Ruddlesden-Popper PbBa2O4 was studied in DFT-PBE, where its heat of formation equals -1.97 eV per atom.
VHf2CN2 [Imm2] was studied in PET-OMat-S (machine-learned potential) (remark: not the ground state), where its heat of formation equals -1.30 eV per atom.
ScGa2Al3N6 [Cm] was studied in DFT (LDA), where its heat of formation equals -1.43 eV per atom.
PbSnCaSrO6 [I-4] was studied in DFT-PBEsol, where its heat of formation equals -2.04 eV per atom.
TaW6 [C2/m] was studied in DFT-PBE (remark: doubtful: it includes the strain energy of another functional's geometry), where its heat of formation equals -0.04 eV per atom.
Within PW91, ordered La2Hf0.5Ti1.5O7 [R-3m] is found to have a heat of formation of -3.46 eV per atom.
Within DFT-PBE, MgGeTi2O6 [R3] is found to have a heat of formation of -2.56 eV per atom.
Within DFT-PBE, ordered ZnGeAs1.5P0.5 [C2] is found to have a heat of formation of -0.18 eV per atom.
Na4Fe3ZnAs4 [Pmm2] was studied in DFT-PBEsol (remark: doubtful: it includes the strain energy of another functional's geometry), where its heat of formation equals -0.24 eV per atom.
Within DFT-PBE, SnIn2Pt3Lu3 [Amm2] is found to have a heat of formation of -0.98 eV per atom.
Within vdW-DF2, ordered W0.5Mo0.5Te2 [Pmma] is found to have a heat of formation of 0.04 eV per atom.
Within r²SCAN+rVV10, BiSb5Se2Te7 [Cm] (remark: doubtful: it includes the strain energy of another functional's geometry) is found to have a heat of formation of -0.18 eV per atom.
Within PET-OMAD-S+D3(BJ) (machine-learned potential), Zn2In2S5 [P63mc] is found to have a heat of formation of -0.70 eV per atom.
Ni4CoY [Cmmm] was studied in DFT-PBE (remark: doubtful: it includes the strain energy of another functional's geometry), where its heat of formation equals -0.26 eV per atom.
NaCl-type ScC was studied in BLYP (remark: doubtful: it includes the strain energy of another functional's geometry), where its heat of formation equals -0.46 eV per atom.
Ga3As2Sb [Imm2] was studied in SevenNet-0 (machine-learned potential), where its heat of formation equals -0.27 eV per atom.